compound, symmetry, case, method, remark, result
monoclinic Cs₃BAs₂, "C2/c, No. 15", n-type conduction, r2SCAN + SOC, -, largest ratio of power factor to scattering time at room temperature 10 ×10¹⁰ W/(m K² s); largest ratio of power factor to scattering time at 600 K 25 ×10¹⁰ W/(m K² s); largest ratio of power factor to scattering time at 900 K 33 ×10¹⁰ W/(m K² s)
RuPS, P21/c, holes, r2SCAN + SOC, "The undoped crystal's own electrons and holes change the coefficient by 10 μV/K or more up to 10¹⁸ per cm³ at 600 K and up to 10¹⁹ at 900 K, and the second set's often at heavier doping and lower temperature too. Those values hang on the gap, and on giving electrons and holes the same relaxation time. r2SCAN usually makes a gap too narrow. HSE06 gives these bands a gap of 1.23 eV", largest ratio of power factor to scattering time at room temperature 14 ×10¹⁰ W/(m K² s); largest ratio of power factor to scattering time at 600 K 40 ×10¹⁰ W/(m K² s); largest ratio of power factor to scattering time at 900 K 60 ×10¹⁰ W/(m K² s)
elpasolite-type N₂H₈NaAlF₆, -, n-type conduction, HSE06 + SOC, -, largest ratio of power factor to scattering time at room temperature 3.1 ×10¹⁰ W/(m K² s); largest ratio of power factor to scattering time at 600 K 8.6 ×10¹⁰ W/(m K² s); largest ratio of power factor to scattering time at 900 K 16 ×10¹⁰ W/(m K² s)
orthorhombic TiCuNaS₃, "Pnma, No. 62", holes, HSE06 + SOC, -, largest ratio of power factor to scattering time at room temperature 9.9 ×10¹⁰ W/(m K² s); largest ratio of power factor to scattering time at 600 K 18 ×10¹⁰ W/(m K² s); largest ratio of power factor to scattering time at 900 K 25 ×10¹⁰ W/(m K² s)
SrMgNiH4, P213, electrons, r2SCAN + SOC, -, largest ratio of power factor to scattering time at room temperature 34 ×10¹⁰ W/(m K² s); largest ratio of power factor to scattering time at 600 K 53 ×10¹⁰ W/(m K² s); largest ratio of power factor to scattering time at 900 K 59 ×10¹⁰ W/(m K² s)
tetragonal InAg₂BS₄, "I4̄, No. 82", n-type conduction, HSE06 + SOC, -, largest ratio of power factor to scattering time at room temperature 1.9 ×10¹⁰ W/(m K² s); largest ratio of power factor to scattering time at 600 K 5.0 ×10¹⁰ W/(m K² s); largest ratio of power factor to scattering time at 900 K 8.8 ×10¹⁰ W/(m K² s)
yavapaiite-type BaGeP₂O₈, -, n-type conduction, r2SCAN + SOC, -, maximum power factor per unit relaxation time (PF/τ) for Seebeck magnitudes ≥ 100 μV/K at room temperature 3.4 ×10¹⁰ W/(m K² s); maximum power factor per unit relaxation time (PF/τ) for Seebeck magnitudes ≥ 100 μV/K at 600 K 19 ×10¹⁰ W/(m K² s)
orthorhombic Bi₂MgCa₂, "Cmc2₁, No. 36", holes, r2SCAN + SOC, "The undoped crystal's own electrons and holes change the coefficient by 10 μV/K or more up to 10¹⁸ per cm³ at 300 K, up to 10¹⁹ at 600 K and up to 10¹⁹ at 900 K, and the second set's often at heavier doping and lower temperature too. Those values, of which some even have their sign reversed, hang on the gap, and on giving electrons and holes the same relaxation time. r2SCAN usually makes a gap too narrow. HSE06 gives these bands a gap of 0.20 eV", maximum power factor per unit relaxation time (PF/τ) for Seebeck magnitudes ≥ 100 μV/K at room temperature 1.8 ×10¹⁰ W/(m K² s); maximum power factor per unit relaxation time (PF/τ) for Seebeck magnitudes ≥ 100 μV/K at 600 K 6.0 ×10¹⁰ W/(m K² s); maximum power factor per unit relaxation time (PF/τ) for Seebeck magnitudes ≥ 100 μV/K at 900 K 14 ×10¹⁰ W/(m K² s)
tetragonal CaRbAs, "P4/nmm, No. 129", n-type conduction, HSE06 + SOC, -, maximum power factor per unit relaxation time (PF/τ) for Seebeck magnitudes ≥ 100 μV/K at 900 K 10 ×10¹⁰ W/(m K² s)
monoclinic RbH₅P₂O₈, "C2/c, No. 15", holes, r2SCAN + SOC, "The holes are so heavy that they may hop rather than move in bands, which the calculation assumes", largest ratio of power factor to scattering time at room temperature 4.7 ×10¹⁰ W/(m K² s); largest ratio of power factor to scattering time at 600 K 4.8 ×10¹⁰ W/(m K² s); largest ratio of power factor to scattering time at 900 K 5.0 ×10¹⁰ W/(m K² s)
trigonal Nb₂C, "P3̄m1, No. 164", n-type conduction, HSE06 + SOC, -, largest ratio of power factor to scattering time at room temperature 15 ×10¹⁰ W/(m K² s); largest ratio of power factor to scattering time at 600 K 47 ×10¹⁰ W/(m K² s); largest ratio of power factor to scattering time at 900 K 84 ×10¹⁰ W/(m K² s)
Rb2S2, P-62m, electrons, r2SCAN + SOC, -, largest ratio of power factor to scattering time at room temperature 8.6 ×10¹⁰ W/(m K² s); largest ratio of power factor to scattering time at 600 K 31 ×10¹⁰ W/(m K² s); largest ratio of power factor to scattering time at 900 K 55 ×10¹⁰ W/(m K² s)
triclinic TiZr₃Pb₄O₁₂, "P1, No. 1", n-type conduction, r2SCAN + SOC, -, largest ratio of power factor to scattering time at room temperature 12 ×10¹⁰ W/(m K² s); largest ratio of power factor to scattering time at 600 K 22 ×10¹⁰ W/(m K² s); largest ratio of power factor to scattering time at 900 K 26 ×10¹⁰ W/(m K² s)
rhombohedral ordered In₀.₅Ga₀.₅F₃, "R3̄, No. 148", holes, r2SCAN + SOC, "The holes are so heavy that they may hop rather than move in bands, which the calculation assumes", largest ratio of power factor to scattering time at room temperature 16 ×10¹⁰ W/(m K² s); largest ratio of power factor to scattering time at 600 K 15 ×10¹⁰ W/(m K² s); largest ratio of power factor to scattering time at 900 K 13 ×10¹⁰ W/(m K² s)
monoclinic In₂Cu₂Te₃S, "C2, No. 5", holes, r2SCAN + SOC, "The undoped crystal's own electrons and holes change the coefficient by 10 μV/K or more up to 10¹⁸ per cm³ at 600 K and up to 10¹⁹ at 900 K, and the second set's often at heavier doping and lower temperature too. Those values, of which some even have their sign reversed, hang on the gap, and on giving electrons and holes the same relaxation time. r2SCAN usually makes a gap too narrow. HSE06 gives these bands a gap of 0.85 eV", maximum power factor per unit relaxation time (PF/τ) for Seebeck magnitudes ≥ 100 μV/K at room temperature 5.9 ×10¹⁰ W/(m K² s); maximum power factor per unit relaxation time (PF/τ) for Seebeck magnitudes ≥ 100 μV/K at 600 K 24 ×10¹⁰ W/(m K² s)
tetragonal ordered Hg₀.₅Zn₀.₅S, "P4̄m2, No. 115", holes, HSE06 + SOC, -, maximum power factor per unit relaxation time (PF/τ) for Seebeck magnitudes ≥ 100 μV/K at 600 K 30 ×10¹⁰ W/(m K² s)